1. aluminium niobate [F-43m], neutral Al monovacancy, 24-atom cell: r²SCAN net spin magnetic moment per cell 3 Bohr magnetons, maximum local spin moment 0.594 Bohr magnetons